RPBE run on B2 NiAl in Pm-3m, (110) surface, 12.1 Å film finished: density of states within about 0.2 eV of the Fermi energy = 0.474 states/eV per atom
r²SCAN run on ordered Ba₀.₅Sr₀.₅TiO₃ in Fm3̄m, No. 225 finished: calculated electronic band gap = 2.21 eV [experiment: Ba0.5Sr0.5TiO3 (alloy, Pm-3m): optical gap 3.05 eV (film, spin-coated at 5500 rpm on Si, annealed at 850 C, Tauc plot from reflectance)]
HSE06 run on Mg2SiO4 in Fd-3m, neutral Mg vacancy, 56-atom cell finished: calculated largest spacing between adjacent energy levels near the Fermi level = 5.487 eV, calculated energy of the lowest unoccupied state relative to the highest occupied state = 0.000 eV, cell spin magnetic moment = 2 μB, maximum local spin moment = 0.223 μB [experiment: undoped Mg2SiO4 (forsterite, Pnma): band gap 8.8 eV (298 K, approximate value)]
HSE06@PBE run on SiSn in P63/mmc, (0001) surface, 13.8 Å film, hydrogen-capped finished: E_vac − E_CBM = 3.77 eV
PBE run on Mg₃Au in P6₃/mmc, No. 194 finished: density of states within about 0.2 eV of the Fermi energy = 0.311 states/eV per atom
SevenNet-0+D3(BJ) (machine-learned potential) run on ordered ZnSe₀.₄Te₀.₆ in Cm, No. 8, neutral zinc monovacancy (V_Zn) (site 1 of 5), 30-atom simulation cell, with respect to the elemental phases finished: defect formation enthalpy ΔHf = 2.01 eV
PBEsol run on Cs2Ge2Br3I3 in Cm, neutral Br interstitial, 30-atom cell, from the pure elements finished: defect formation enthalpy ΔHf = 0.29 eV
PBEsol run on SnO₂ in P3₁21, No. 152, (0001)-oriented surface, 8.3 Å thin film finished: ionization potential (IP) = 7.42 eV [experiment: SnO2 (P42/mnm): ionisation energy 8.6 eV]